HSE predicts that BCaRh2Zn2 (space group P4/mmm) has an elastic constant C33 of 178.5 GPa, an elastic constant C44 of 44.10 GPa, a VRH Poisson's ratio of 0.255, a polycrystalline longitudinal sound velocity of 5.601 km/s, a transverse sound velocity vt of the polycrystalline aggregate of 3.212 km/s and a Debye temperature ΘD from the average sound velocity of 422.7 K.

GGA-PBEsol predicts that SrLaPd2 (space group P4/mmm) has an elastic constant C33 of 95.05 GPa, an elastic constant C44 of 15.97 GPa, an unscreened plasma energy averaged over polarisation directions of 4.274 eV, a basal-plane Drude plasma energy ħω_p of 4.351 eV, a Drude plasma frequency for light polarized along c of 4.115 eV and an orientationally averaged ρλ figure of merit of 17.10 10⁻¹⁶ Ω m².

GGA-PBEsol gives BaMoO6Sb (space group P312) an elastic constant C33 of 84.51 GPa, an elastic constant C44 of 27.14 GPa, a VRH Poisson's ratio of 0.327, a polycrystalline longitudinal sound velocity of 4.896 km/s, a transverse sound velocity vt of the polycrystalline aggregate of 2.483 km/s and a Debye temperature ΘD from the average sound velocity of 332.4 K.

r²SCAN+rVV10 gives Hf3S5Se3Ti (space group P3m1) an elastic constant C33 of 35.61 GPa, an elastic constant C44 of 7.26 GPa and a VRH Poisson's ratio of 0.244.

r²SCAN predicts that CuSb3Zr2 (space group P-4m2) has an elastic constant C33 of 165.2 GPa, an elastic constant C44 of 36.81 GPa, a VRH Poisson's ratio of 0.292, a polycrystalline longitudinal sound velocity of 4.570 km/s, a transverse sound velocity vt of the polycrystalline aggregate of 2.478 km/s and a Debye temperature ΘD from the average sound velocity of 292.9 K.

GGA-PBEsol predicts that CaCu2Sn (space group R-3m) has an elastic constant C33 of 52.98 GPa, an elastic constant C44 of 20.43 GPa, an unscreened plasma energy averaged over polarisation directions of 4.756 eV, a basal-plane Drude plasma energy ħω_p of 5.379 eV, a Drude plasma frequency for light polarized along c of 3.158 eV and an orientationally averaged ρλ figure of merit of 18.29 10⁻¹⁶ Ω m².

r²SCAN predicts that SSeSr2 (space group R-3m) has an elastic constant C33 of 81.93 GPa, an elastic constant C44 of 39.73 GPa, a VRH Poisson's ratio of 0.227, a polycrystalline longitudinal sound velocity of 4.748 km/s, a transverse sound velocity vt of the polycrystalline aggregate of 2.823 km/s and a Debye temperature ΘD from the average sound velocity of 302.0 K.

GGA-PBEsol gives TaZrVN3 (space group P3) an elastic constant C33 of 578.2 GPa, an elastic constant C44 of 142.9 GPa, a VRH Poisson's ratio of 0.263, a polycrystalline longitudinal sound velocity of 7.157 km/s, a transverse sound velocity vt of the polycrystalline aggregate of 4.059 km/s and a Debye temperature ΘD from the average sound velocity of 605.4 K.

GGA-PBEsol gives B2NNi2Sr (space group I4/mmm) an elastic constant C33 of 197.4 GPa, an elastic constant C44 of 87.68 GPa, an unscreened plasma energy averaged over polarisation directions of 4.627 eV, a basal-plane Drude plasma energy ħω_p of 4.831 eV, a Drude plasma frequency for light polarized along c of 4.189 eV and an orientationally averaged ρλ figure of merit of 9.689 10⁻¹⁶ Ω m².

GGA-PBEsol gives Sc3SeTe2 (space group P-3m1) an elastic constant C33 of 102.1 GPa, an elastic constant C44 of 58.60 GPa, a VRH Poisson's ratio of 0.296, a polycrystalline longitudinal sound velocity of 4.638 km/s, a transverse sound velocity vt of the polycrystalline aggregate of 2.496 km/s and a Debye temperature ΘD from the average sound velocity of 292.6 K.

GGA-PBEsol gives TiPd7 (space group I4/mmm) an elastic constant C33 of 267.6 GPa, an elastic constant C44 of 105.9 GPa, a VRH Poisson's ratio of 0.337, a polycrystalline longitudinal sound velocity of 5.170 km/s, a transverse sound velocity vt of the polycrystalline aggregate of 2.567 km/s and a Debye temperature ΘD from the average sound velocity of 351.6 K.

GGA-PBEsol gives CsLiNaSb (space group R3m) an elastic constant C33 of 21.15 GPa, an elastic constant C44 of 1.89 GPa and a VRH Poisson's ratio of 0.288.